DFT results

r²SCAN run on Ba3Ag3Sn in C2/m finished: unscreened plasma frequency = 1.93 eV, Fermi-surface rms average of vF = 3.26 ×10⁵ m/s, ρ0λ product = 46.3 ×10⁻¹⁶ Ω m², lowest free-carrier plasma energy = 1.09 eV, maximum plasma frequency = 2.44 eV, ρ × λ (best axis) = 30.1 ×10⁻¹⁶ Ω m²
r²SCAN run on Ta3Co in Pm-3n finished: unscreened intraband plasma energy = 3.07 eV, first (lowest) plasmon energy = 21.30 eV, plasmonic quality factor −ε1/ε2 at 633 nm = 0.15, solar absorptivity of the opaque material = 32 %, light transmittance τv of a 10 nm layer = 10 %, interband ε2 averaged over 800–2500 nm = 66
r²SCAN run on TaRh2Pt6 in P4_2/mnm finished: unscreened intraband plasma energy = 4.96 eV, smallest principal Drude plasma energy ħω_p = 4.82 eV, plasmonic quality factor −ε1/ε2 at 633 nm = 0.32, solar absorptivity of the opaque material = 30 %, light transmittance τv of a 10 nm layer = 16 %, bandwidth of hyperbolic dispersion = 0.00 eV
r2SCAN+rVV10 run on LaPuH2Cl4 in P-6m2 finished: magnitude of the Pu spin magnetic moment with spin-orbit coupling = 4.16 μB